[r²SCAN+rVV10] tetragonal HgCd35Te24Se12 in P-4m2: average volume per atom = 32 A^3/atom
[DFT-HSE06] orthorhombic InGaSb2 in Pna21: average volume per atom = 32 A^3/atom
[DFT-r2SCAN] orthorhombic ErRhS3 in Pnma: average volume per atom = 18 A^3/atom
[DFT-r2SCAN] orthorhombic CsPt4Te2 in Cmmm: average volume per atom = 25 A^3/atom